Calculated properties

Task: estimate the r²SCAN+rVV10 result for a sheet of BSe in R-3m (2 layers).
Answer: CBM depth below vacuum 2.83 eV